Computed values

DFT-PBEsol run on (010) orthorhombic Ba3In2Ge2 surface (Immm, #71), film 10.1 angstroms in thickness finished: DOS within ~0.2 eV of EF = 0.660 states/eV per atom